Computed values

NiAgIn2 [No. 10] | GGA-PBEsol | formation energy from the elements -0.09 eV atom⁻¹
K2NbCl3Br3 [R3m] | GGA-PBE | formation energy from the elements -1.49 eV atom⁻¹